Simulation summary

compound  space group  theory  calculated difference between the minimum direct gap and the fundamental gap with the optimally tuned hybrid functional [eV]
BiNa3O4  P2/c, No. 13  an optimally tuned hybrid (PBE-based, with a spin-orbit correction)  0.15